DFT results

transition-state theory on RPBE with rev-vdW-DF2's prefactor gives a single V adatom on bare RuAl(110) (remark: the same calculation in r2SCAN+rVV10 missed its lab check on barriers; functionals disagree on its spin) a rate per path of hopping in the easiest direction (25 °C) of 7.5e-06 s⁻¹, a rate per path of hopping in the easiest direction (100 °C) of 0.033 s⁻¹, a rate per path of hopping in the easiest direction (250 °C) of 490 s⁻¹ and a rate per path of hopping in the easiest direction (400 °C) of 99000 s⁻¹.
r²SCAN+rVV10 gives the reaction S-S + HCl → S-Cl + H-S of one molecule with one S-S bond in GeS2 in the amorphous state (at one 2.06 Å bond picked for a low product, with the attacked S bonded to 1 S and 1 Ge, and the leaving S to 1 S and 1 Ge at an angle of 114° to the bond, with the molecule beside it, before it reacts) (remark: a learned potential made the glass) a distance from the attacked S to the leaving S of 2.06 Å, a distance from the attacked S to the molecule's Cl of 4.13 Å, a distance from the molecule's Cl to the transferred H of 1.30 Å and a distance from the leaving S to the transferred H of 7.08 Å.
r²SCAN+rVV10 predicts that HNMe2 adsorbed on α-cristobalite SiO2(101) with 4.9 Si-H per nm² (coverage 0.61 per nm², intact) has a deformation energy of the surface of 0.54 eV, a deformation energy of the adsorbate of 0.01 eV, an interaction energy of the deformed adsorbate and surface of -0.98 eV and a nonlocal dispersion term of the adsorption energy of -0.21 eV.
PBEsol (partly with r²SCAN force constants) + T-matrix and Boltzmann transport predicts that interstitial Cu in diamond cubic Si (Fd-3m) (neutral, 1 unpaired electron, 1e20 defects/cm³) (remark: the same calculation in r2SCAN missed its lab check; leaves out scattering by the defect's spin or reorientation; sensitive to a small gap between the defect's levels) has a lattice thermal conductivity at 200 K of 91.8 W/(m K), a lattice thermal conductivity at 400 K of 50.7 W/(m K) and a lattice thermal conductivity at 600 K of 35.5 W/(m K).
RPBE//rev-vdW-DF2 predicts that MoO2Br2(ads) → MoO2Br(ads) + Br(ads) on Mo3Si(110) (Si termination, O precoverage 11.8 nm⁻²) (surface cell area 1.35 nm²) (remark: the layer has a lower arrangement that the search missed; the saddle has no imaginary mode on a rigid slab; the surface itself rearranges; the layer rearranges into a higher form than its reference, and a lower one may exist; any barrier to entering the layer is left out) has an energy of the transition state relative to the gas-phase reactant of 0.49 eV.
HSE06 predicts that W on Ga's site in wurtzite GaN (P63mc) (charge +2, spin 1/2, about Cs symmetry) has a net spin on all the Ga atoms of 0.10 electrons, a net spin on all the N atoms of 0.20 electrons and a net spin on all the W atoms of 0.70 electrons.
rev-vdW-DF2 predicts that the reaction HfCpCl3* → HfCpCl2* + Cl* on Hf/N-terminated HfN(100) (remark: this method missed its lab check) has an activation barrier from the adsorbed reactant of 0.31 eV and an energy of the transition state relative to the gas-phase reactant of -3.16 eV.
ωB97M-V/SMD//B3LYP-D4 predicts that the HCl-assisted H2O2 oxidation of the Si-Si bond of the Si model cluster SiH(SiH3)(OH)-SiH3 in aqueous solution (3 additional explicit water molecules, 1 M preassociated etchant, stepwise oxidation) (remark: this method missed its lab check) has a Gibbs energy of the reactant complex relative to the separated reactants (25 °C) of 13.3 kJ/mol, a Gibbs energy of the first transition state relative to the separated reactants (Si-O forms and 2 H transfers, 25 °C) of 47.2 kJ/mol, a Gibbs energy of the intermediate relative to the separated reactants (adduct, 25 °C) of 35.9 kJ/mol, a Gibbs energy of the second transition state relative to the separated reactants (2 Si-O bonds form, Si-Si breaks, O-O breaks and H transfer, 25 °C) of 99.8 kJ/mol and a Gibbs energy of the product complex relative to the separated reactants (25 °C) of -521.5 kJ/mol.
harmonic transition-state theory on RPBE//rev-vdW-DF2 gives the reaction CH3O* → HCHO* + H* on Al-terminated D023-ZrAl3(110) a log10 of the forward rate constant in s⁻¹ (200 °C) of -7.8, a log10 of the forward rate constant in s⁻¹ (300 °C) of -4.3, a log10 of the forward rate constant in s⁻¹ (400 °C) of -1.8 and a log10 of the backward rate constant in s⁻¹ (300 °C, per site at unit coverages) of 2.1.
RPBE at r²SCAN's lattice predicts that the Si-vacancy pair (Si_Zr–V_Zr) in monoclinic ZrO2 (C1-symmetric defect with net charge -4) has a mean distance from Si to 2 O neighbours (for the defect's Si) of 1.594 Å.
HSE06 gives interstitial oxygen near the interface between amorphous HfO2 and the underlying amorphous In3GaZn2O8 (depth of 5.4 Å in amorphous In3GaZn2O8 from interface 2, 2 O neighbor(s) in charge state +2, 2 In and 1 Zn neighbor(s) in charge state -2) (remark: one site in one model; its depth differs with its charge; this method missed its lab check) an isotropic O-17 hyperfine coupling of the atom with the most spin (charge state +1) of -50.6 MHz.
PBEsol on HSE06 geometries gives Ti on Hf's site in HfO2 (Pca21) (charge -2, spin 1, about C1 symmetry, nucleus: Hf with 7 O at 2.04 to 2.23 Å, 3.88 Å from the atom with the most spin) (remark: hardly checked against measurements for such a metal; the electron may be partly the host's own; the isotropic part lacks core polarization) an isotropic ¹⁷⁷Hf hyperfine coupling a of 3.19 MHz and an axial ¹⁷⁷Hf hyperfine coupling b (A∥ = a + 2b) of 0.15 MHz.